When a Pt atom (in C9H15Pt; bonded to 8 C) of the adsorbed product of the step Pt(MeCp)Me3 → C9H15Pt* + H* (Pt(MeCp)Me3 dissociates at a C-H bond of the ring's methyl) on Pt(111) slab with a p(2×2) array of O adatoms in threefold fcc positions (¼ monolayer) (coverage 0.94 × 10¹⁴ cm⁻²) is calculated with r²SCAN on r²SCAN+rVV10 geometries (remark: the program warned about the relaxation's electronic state; the product may have lower forms), the Bader charge of Pt (ground state) is 0.48 e, the Bader charge of Pt (with the core hole, counting its charge) is 0.44 e and the adsorbate's gain of Bader electrons with the core hole (which overstates the charge transfer) is 0.83.